Simulation summary

According to Slack's formula on r2SCAN's elastic constants, GePtS (Pmn21) has a lattice thermal conductivity at 300 K from the Slack model of 13.0 W m-1 K-1.
According to DFT (r2SCAN), GdF3 (P63/m) has a r2SCAN full-QHA average linear CTE at 300 K of 13.3 ×10⁻⁶ K⁻¹ and a percentage of the positive CTE contribution offset by negative-Grüneisen modes at 300 K (r2SCAN) of 0.0 %.
At the DFT (r2SCAN) level, As2CaCr2 (I4/mmm) shows a formation enthalpy of -0.6 eV/atom.
According to hybrid DFT (HSE06), Ba3O5Ti (I4/mcm) has a calculated E_g (direct) of 4.13 eV.
According to r2SCAN+rVV10, CaLiN2Y (P3m1) has a V/N of 14 A^3/atom.
According to DFT (r2SCAN), BaZnH4 (F-43m) has a formation enthalpy of -0.4 eV/atom.
According to DFT (r2SCAN), PbInBr3 (R-3) has a lightest principal electron mass of 1.12 m0, a heaviest principal electron mass of 1.47 m0, a m*_DOS,e of 3.87 m0, an energy separation to the next conduction band at the CBM of 0.44 eV, a smallest splitting between the lowest and next conduction bands near the conduction band minimum of 0.14 eV and an effective hole mass m_h* along the direction of smallest mass of 0.80 m0.
According to rev-vdW-DF2, BBr4Na (Cmcm) has a magnetization M of 0.0 μ_B/atom.